Ca3Fe3N5 (P-1), (10-1) surface, ending in Ca over Fe | r²SCAN | surface formation energy 0.95 J/m2
CaSi2O5 (P-1), O vacancy, site 2i at 0.07 0.2 0.39 | r2SCAN with HSE06 band edges | ZPL (h⁺ capture at q = -1) 6.36 eV | relaxation energy for hole capture in charge state -1 1.71 eV | mean phonon energy of the q → q + 1 hole-capture transition with q = -1 71 meV | lower bound on the Huang–Rhys factor S for hole capture in charge state -1 24.0 | classical activation energy for non-radiative capture of a hole by the defect with charge -1 3.14 eV | PL peak position for radiative hole capture by the -1 charge state 4.64 eV
Zn4InGaO7 (#194), neutral indium vacancy, indium-rich environment | r²SCAN | formation energy 9.54 eV
BaSi7P10 (#1), aluminum substitutional on silicon, 1a position (0.49, 0.64, 0.52), optimal growth conditions for forming this defect | r2SCAN with HSE06 band edges (remark: further charges may be stable) | energy of defect formation with the Fermi level at the gap centre 0.54 eV